DFT results

We ran r2SCAN on hafnium at the scandium position in Ag$_2$ScSb [P4/mmm, #123] (substituted fraction x = 1/8) and found that its a is 4.105 Å, its c-axis lattice parameter is 4.796 Å, its average distance from the dopant site to its 12 nearest neighbors is 3.066 Å and its atomic volume change ΔΩ/Ω$_0$ is -0.309 %. We ran MS1 on the (10$\bar{1}$0) surface of ordered LaPd$_2$In$_{0.5}$Al$_{0.5}$ [P$\bar{3}$m1, #164] (7.8 Å thin film) (remark: doubtful) and found that its DOS near E$_F$ (about ±0.2 eV) is 0.581 states/eV per atom. When the (10-10) surface of CaY2Ag6 [P6/mmm] (21.0 Å film) is calculated with r2SCAN, the electron work function is 3.75 eV. We ran LDA on ordered Mg$_{0.25}$Cd$_{0.125}$Zn$_{0.625}$O [Pm, #6] (remark: doubtful: it includes the strain energy of another functional's geometry) and found that its ΔE$_{mix}$ vs. Pm Mg$_3$Zn$_5$O$_8$ and Pm Cd$_3$Zn$_5$O$_8$ is 0.572 meV atom⁻¹. When Ru$_3$Ta$_5$ [P4/mmm, #123] is calculated with r2SCAN, the a is 3.174 Å and the c-axis lattice parameter is 12.94 Å. When the (010) surface of Al$_3$Cu$_2$CoZrSc$_2$ [Amm2, #38] (5.7 Å thin film) is calculated with LDA, the DOS near E$_F$ (about ±0.2 eV) is 0.977 states/eV per atom. When a neutral missing gallium atom (site 3 of 3) in ordered Ga$_{0.6}$Al$_{0.4}$As$_{0.8}$Sb$_{0.2}$ [Cm, #8] (30-site supercell) is calculated with r2SCAN, the calculated maximum gap around the Fermi energy is 0.563 eV and the calculated HOMO-LUMO gap is 0.000 eV. When InCrO3 [R-3] is calculated with SevenNet-0 (machine-learned potential), the minimum optical phonon frequency ω$_{min}$ at the Γ point (imaginary modes negative) is 125.8 1/cm. We ran optB86b-vdW on tin at the aluminum position (6-fold site) in Al$_7$Cu$_2$Sc$_3$ [C2/m, #12] (substituted fraction x = 1/21) and found that its DOS near E$_F$ (about ±0.4 eV) is 0.403 states/eV per atom. When CaMnAsH [P4/nmm] is calculated with r2SCAN, the DOS near E$_F$ (about ±0.2 eV) is 0.410 states/eV per atom, the spin polarisation in the vicinity of the Fermi level is -30.06 % and the largest single-site spin moment (m$_{max}$) is 4.065 μ_B. When a neutral missing scandium atom in AlCuSc$_2$ [P4/mmm, #123] (32-site supercell) is calculated with PBEsol, the DOS near E$_F$ (about ±0.4 eV) is 0.735 states/eV per atom. When the (100) surface of Cu$_5$Mg [C2/m, #12] (7.8 Å thin film) is calculated with HSE06, the DOS near E$_F$ (about ±0.2 eV) is 0.235 states/eV per atom. When a neutral missing boron atom in YLiB$_4$H$_{16}$ [P$\bar{4}$2m, #111] (44-atom cell, chemical potentials of the pure elements) is calculated with rev-vdW-DF2, the formation energy is 2.67 eV. When iodine at the tellurium position (next to 3 Ge and 3 Te) in GeSb$_2$Te$_4$ [R$\bar{3}$m, #166] (substituted fraction x = 1/16) is calculated with revTPSS (remark: doubtful: it includes the strain energy of another functional's geometry), the substitution energy E$_{sub}$ is -0.30 eV. We ran HSE06 on PdNa$_2$H$_4$ [I4/mmm, #139] and found that its calculated maximum gap around the Fermi energy is 3.464 eV and its calculated HOMO-LUMO gap is 3.464 eV. When Ni$_5$Fe$_4$Mn [P4/m, #83] is calculated with MACE-MPA-0 (machine-learned potential), the V/N is 11.5 Å³/atom. When a neutral hafnium interstitial in GaHf$_3$C [Cmcm, #63] (30-site supercell) is calculated with LDA, the DOS near E$_F$ (about ±0.4 eV) is 0.538 states/eV per atom. We ran PBEsol on the (11$\bar{2}$0) surface of AuYSi [P6$_3$mc, #186] (4.3 Å thin film) and found that its γ$_{surf}$ is 1.51 J m-2. When lead at the tin position in SnRh$_6$Hf [P4/mmm, #123] (substituted fraction x = 1/4) is calculated with r²SCAN+SOC, the substitution energy E$_{sub}$ is 1.18 eV. We ran HSE06 on a (0001) surface slab of CuPt$_2$ (~13 Å thick) (remark: doubtful) and found that its DOS near E$_F$ (about ±0.2 eV) is 0.611 states/eV per atom. When silicon at the gallium position (5-fold site) in Al$_4$Ga$_3$CuBa$_2$ [C222, #21] (substituted fraction x = 1/9) is calculated with r²SCAN+SOC (remark: doubtful: it includes the strain energy of another functional's geometry), the substitution energy E$_{sub}$ is 0.26 eV. We ran r2SCAN on platinum at the vanadium position in L12 Co$_3$V (substituted fraction x = 1/8) and found that its a is 3.490 Å, its average distance from the dopant site to its 12 nearest neighbors is 2.500 Å and its atomic volume change ΔΩ/Ω$_0$ is 1.209 %. When Sn$_2$Si$_7$C$_3$ [Cm, #8] is calculated with MS2 (remark: doubtful: it includes the strain energy of another functional's geometry), the ΔE$_f$ is 0.45 eV atom⁻¹. When AgRu$_5$Y$_6$ [Immm, #71] is calculated with PBEsol, the DOS near E$_F$ (about ±0.4 eV) is 0.640 states/eV per atom, the VRH shear modulus G is 46.19 GPa, the E$_{Hill}$ is 122.3 GPa, the Poisson's ratio ν$_H$ in the Hill approximation is 0.324, the longitudinal acoustic velocity (polycrystalline average) is 4.668 km s⁻¹ and the transverse wave speed c$_T$ in a polycrystalline solid is 2.380 km s⁻¹. When Sn$_6$CuNi [R$\bar{3}$, #148] is calculated with r2SCAN, the DOS near E$_F$ (about ±0.4 eV) is 0.420 states/eV per atom. We ran r²SCAN+D3(BJ) on selenium at the oxygen position (next to 2 Ta) in Nb$_4$TaSr$_2$O$_9$ [P4/mmm, #123] (substituted fraction x = 1/18) and found that its DOS near E$_F$ (about ±0.4 eV) is 0.213 states/eV per atom. When the (010) surface of Al$_2$CaO$_4$ [P2$_1$/m, #11] (3.8 Å thin film) is calculated with PBEsol, the VBM depth below vacuum is 5.46 eV. When oxygen at the nitrogen position (next to 6 Mo) in Mo$_3$TiN$_4$ [P6$_3$/mmc, #194] (substituted fraction x = 1/16) is calculated with LDA, the DOS near E$_F$ (about ±0.4 eV) is 0.467 states/eV per atom. When the (010) surface of ordered Mg$_{0.5}$Cd$_{0.5}$S [Pmc2$_1$, #26] (21.1 Å thin film) is calculated with LDA (remark: doubtful: it includes the strain energy of another functional's geometry), the γ$_{surf}$ is 0.50 J m-2. We ran TPSS on a neutral Pb vacancy (site 1 of 4) in Pb7SeTe6 [P-1] (28-atom cell, from the pure elements) (remark: doubtful: it includes the strain energy of another functional's geometry) and found that its formation energy is 1.98 eV. We ran r2SCAN on the (110) surface of Heusler Pd$_2$MgSb (4.6 Å thin film) and found that its electron work function is 4.10 eV. We ran LDA on V$_3$HfN$_4$ [Pm$\bar{3}$m, #221] (remark: doubtful: it includes the strain energy of another functional's geometry) and found that its ΔE$_{mix}$ vs. Fm$\bar{3}$m HfN and Fm$\bar{3}$m VN is 83.27 meV atom⁻¹.